First-principles data

compound  system  functional  remark  result
a-InGaZnO$_4$ at a low density of 5.24 g/cm³  Ga atom (bonded to 5 O; 3.53 Å from the defect) at an O vacancy holding one H (charge -1; as H on metal; the missing O was bonded to 1 Ga and 2 Zn; nearest metals Zn at 1.3 Å, Zn at 1.6 Å, Ga at 1.7 Å, In at 3.1 Å and Zn at 3.5 Å)  HSE06 on r2SCAN geometries  such values missed their lab check; a learned potential made the glass; metals trap two of the electrons, and in HSE06 such forms are almost never as stable as charge +1  quadrupole coupling C_Q of ⁷¹Ga -11.7 MHz
densified glassy SiO$_2$  one N2 molecule, at one cell's lowest site, centred 2.56 Å from the nearest atom of the undisturbed glass, closest contact N to O 2.74 Å  PBE0-D3(BJ) on r2SCAN+rVV10 geometries  not checked against measurements; the glass is a bond-switching model  solution energy (from the free gas, negative if bound) 0.06 eV